alpha-quartz SiO₂ in P3₂21, Ir_{Si}, total magnetic moment 2 μB for q = -1 and 1 μB for q = -2 by DFT (r2SCAN) => mass-weighted displacement ΔQ between the charge states (-1/-2) 3.41 amu^½ Å, largest displacement of an atom between the charge states (-1/-2) 0.45 Å
m-HfO₂, Mo_{Hf}, total magnetic moment 2 μB for q = -2 and 1 μB for q = -3 by DD-r2SCAN (remark: one charge is never the lowest (negative U)) => mass-weighted displacement ΔQ between the charge states (-2/-3) 4.89 amu^½ Å, largest displacement of an atom between the charge states (-2/-3) 0.40 Å
diamond cubic Si in Fd-3m, interstitial Rh, net spin 2 μB at charge +1 and 1 μB at charge 0 by DD-r2SCAN => mass-weighted displacement ΔQ between the charge states (+1/0) 1.55 amu^½ Å, largest displacement of an atom between the charge states (+1/0) 0.12 Å
beta-Si₃N₄, Rh_{Si}, total magnetic moment 1 μB for q = -4 and 0 μB for q = -5 by hybrid DFT (HSE06) (remark: an unsure charge correction) => mass-weighted displacement ΔQ between the charge states (-4/-5) 2.06 amu^½ Å, largest displacement of an atom between the charge states (-4/-5) 0.17 Å
wurtzite GaN in P6₃mc, Rhᵢ, total magnetic moment 0 μB for q = +3 and 1 μB for q = +2 by DFT (r2SCAN) => mass-weighted displacement ΔQ between the charge states (+3/+2) 2.18 amu^½ Å, largest displacement of an atom between the charge states (+3/+2) 0.17 Å
4H-SiC, As_{Si}–V_{C} complex, hk configuration, Si(h) and C(k) sites, total magnetic moment 0 μ_B for q = +3 and 1 μ_B for q = +2 by hybrid DFT (HSE06) (remark: the pair isn't bound at some charges) => mass-weighted displacement ΔQ between the charge states (+3/+2) 1.89 amu^½ Å, largest displacement of an atom between the charge states (+3/+2) 0.19 Å
alpha-Al₂O₃, Hᵢ, total magnetic moment 1 μB for q = 0 and 0 μB for q = -1 by HISS (remark: one charge is never the lowest (negative U)) => mass-weighted displacement ΔQ between the charge states (0/-1) 2.64 amu^½ Å, largest displacement of an atom between the charge states (0/-1) 0.30 Å
interstitial oxygen near the interface between amorphous Al₂O₃ and the underlying amorphous InGaZn₄O₇, 7.0 Å into the amorphous InGaZn4O7 from interface 2, bonded to 1 In + 3 Zn at charge +2, bonded to 1 Ga + 2 In + 1 Zn at charge -2 by hybrid DFT (HSE06) (remark: one site in one model; the glass itself may hold the carrier; the defect moves or rebonds away from this site; this method missed its lab check; includes rebonding) => mass-weighted displacement ΔQ between the charge states (+2/+1) 9.8 amu^½ Å